Computed values

The V$_{Si}$–S$_{O}$ complex in α-quartz SiO$_{2}$ [P3$_{2}$21] (charge +2, atom: O with 1 S at 1.57 Å and 1 Si at 1.71 Å, 1.5 Å from the defect) was studied in r2SCAN ΔSCF (remark: such values missed their lab check; an unsure alignment), where its O 1s core-electron binding energy shift (ΔCEBE) relative to the pristine lattice equals 2.87 eV and its initial-state term of ΔE$_{B}$(O 1s) (defective minus perfect crystal) equals 3.34 eV.